First-principles data

| crystal | symmetry | functional | a-axis lattice constant [Å] | unit-cell edge length c [Å] | density [g/cm³] | average nearest-neighbor distance [Å] |
|---|---|---|---|---|---|---|
| InGa2AlP4 | P-4m2 | PBEsol | 3.924 | 11.14 | 3.922 | 2.388 |